Simulation summary

At the r²SCAN level, AuRbO in #139 shows a smallest direct gap of the r2SCAN band structure underlying the model of 1.82 eV. According to DFT-LDA, PbI₂ in #164 has a magnetization M of 0.00 Bohr magnetons per atom.